First-principles data

Task: estimate the HISS result for a vacancy of Ga next to interstitial H in wurtzite GaN (P63mc) (net spin 1 μB at charge +1 and 2 μB at charge 0) (remark: the spin is unsure; may be a broken-symmetry spin state; such values missed their lab check).
Answer: free-to-bound emission linewidth at 0 K (electron capture in charge state +1) 0.40 eV

Q: What does HISS give for a Cu dopant on an In site in bixbyite indium oxide (Ia3̄) (In site type: 6 × O at mean 2.18 Å, spin polarization 3 μB at q = +1 and 2 μB at q = 0) (remark: the spin is unsure; such values missed their lab check)?
A: The free-to-bound emission linewidth at 0 K (electron capture in charge state +1) is 0.47 eV.

Q: What does r²SCAN give for a Hf self-interstitial in baddeleyite-type hafnium oxide (spin state with total moment 0 μB for defect charge +4 and 1 μB for defect charge +3) (remark: such values missed their lab check)?
A: The free-to-bound emission linewidth at 0 K (electron capture in charge state +4) is 0.47 eV.

Task: estimate the HSE result for a vacancy of Si in 3C-SiC (F-43m) (net spin 0 μB at charge 0 and 1 μB at charge -1, in a metastable form at charge -1) (remark: the spin is unsure; may be a broken-symmetry spin state; such values missed their lab check).
Answer: emission FWHM at 0 K for hole capture in charge state -1 0.32 eV

Task: estimate the DD-r2SCAN result for a Se dopant on a N site in β-silicon nitride (N site type: 3 × Si at mean 1.73 Å, spin polarization 1 μB at q = 0 and 0 μB at q = -1) (remark: one charge is never the lowest (negative U); such values missed their lab check).
Answer: free-to-bound emission linewidth at 0 K (electron capture in charge state 0) 0.66 eV and emission FWHM at 0 K for hole capture in charge state -1 0.63 eV

Task: estimate the HSE result for interstitial Sc in diamond cubic Si (Fd-3m) (net spin 0 μB at charge +3 and 1 μB at charge +2) (remark: such values missed their lab check).
Answer: free-to-bound emission linewidth at 0 K (electron capture in charge state +3) 0.10 eV

Q: What does DD-r2SCAN give for Ge on C's site next to a vacancy of C in C (Fd-3m) (net spin 1 μB at charge +1 and 2 μB at charge 0) (remark: such values missed their lab check)?
A: The free-to-bound emission linewidth at 0 K (electron capture in charge state +1) is 0.21 eV and the emission FWHM at 0 K for hole capture in charge state 0 is 0.20 eV.

Task: estimate the HISS result for interstitial N in InGaZnO4 (P2/m) (with its cations ordered, net spin 2 μB at charge +1 and 1 μB at charge 0, in a metastable form at charge +1) (remark: one charge is never the lowest (negative U); such values missed their lab check).
Answer: emission FWHM at 0 K for hole capture in charge state 0 0.52 eV

Task: estimate the r²SCAN result for an interstitial Co atom in zinc blende Si₀.₅Ge₀.₅ (ordered-alloy cell, N↑ − N↓ equivalent to 2 μB with defect charge +1 and 3 μB with defect charge 0) (remark: such values missed their lab check).
Answer: free-to-bound emission linewidth at 0 K (electron capture in charge state +1) 0.04 eV and emission FWHM at 0 K for hole capture in charge state 0 0.04 eV

Q: What does HISS give for As on O's site in β-Ga2O3 (C2/m) (on the O site with 3 Ga neighbours at a mean 1.91 Å, net spin 0 μB at charge +1 and 1 μB at charge 0, in a metastable form at charge +1) (remark: a lower electronic state was found; one charge is never the lowest (negative U); one vibration describes it poorly; the host also self-traps holes; such values missed their lab check)?
A: The emission FWHM at 0 K for hole capture in charge state 0 is 0.40 eV.

Task: estimate the DD-r2SCAN result for a Rh dopant on a Zr site in m-zirconia (spin state with total moment 1 μB for defect charge 0 and 0 μB for defect charge -1) (remark: such values missed their lab check).
Answer: free-to-bound emission linewidth at 0 K (electron capture in charge state 0) 0.56 eV

Task: estimate the HISS result for an interstitial C atom in 2H-aluminum nitride (spin state with total moment 1 μB for defect charge +1 and 2 μB for defect charge 0) (remark: the spin is unsure; such values missed their lab check).
Answer: free-to-bound emission linewidth at 0 K (electron capture in charge state +1) 0.61 eV and emission FWHM at 0 K for hole capture in charge state 0 0.70 eV

Q: What does DD-r2SCAN give for an interstitial C atom in diamond-cubic germanium (spin state with total moment 1 μB for defect charge +1 and 0 μB for defect charge 0) (remark: the spin is unsure; such values missed their lab check)?
A: The free-to-bound emission linewidth at 0 K (electron capture in charge state +1) is 0.07 eV.

Task: estimate the r²SCAN result for an interstitial Pt atom in α-quartz silica (spin state with total moment 0 μB for defect charge +2 and 1 μB for defect charge +1) (remark: a lower electronic state was found; such values missed their lab check).
Answer: free-to-bound emission linewidth at 0 K (electron capture in charge state +2) 0.63 eV

Q: What does DD-r2SCAN give for a Ga dopant on a P site in zinc blende indium phosphide (F4̄3m) (N↑ − N↓ equivalent to 0 μB at q = +4 and 1 μB at q = +3, higher-lying local minimum at q = +3) (remark: it has rearranged away from the named sites; one charge is never the lowest (negative U); such values missed their lab check)?
A: The free-to-bound emission linewidth at 0 K (electron capture in charge state +4) is 0.09 eV.

Task: estimate the DD-r2SCAN result for a Cu dopant on a Hf site in ordered Hf₀.₅Zr₀.₅O₂ (Pc) (spin state with total moment 1 μB for defect charge -2 and 0 μB for defect charge -3) (remark: the host also self-traps holes; such values missed their lab check).
Answer: emission FWHM at 0 K for hole capture in charge state -3 0.51 eV

Task: estimate the HSE result for an interstitial Ru atom in corundum (alumina) (N↑ − N↓ equivalent to 1 μB at q = +3 and 0 μB at q = +2, higher-lying local minimum at q = +3) (remark: such values missed their lab check).
Answer: free-to-bound emission linewidth at 0 K (electron capture in charge state +3) 0.75 eV

Task: estimate the HISS result for a vacancy of O in cubic Y2O3 (Ia-3) (net spin 0 μB at charge +2 and 1 μB at charge +1) (remark: the host also self-traps holes; such values missed their lab check).
Answer: emission FWHM at 0 K for hole capture in charge state +1 0.50 eV

Task: estimate the HISS result for a Zn dopant on a La site in hexagonal lanthanum oxide (spin state with total moment 0 μB for defect charge -1 and 1 μB for defect charge -2) (remark: one charge is never the lowest (negative U); one vibration describes it poorly; the host also self-traps holes; such values missed their lab check).
Answer: emission FWHM at 0 K for hole capture in charge state -2 0.47 eV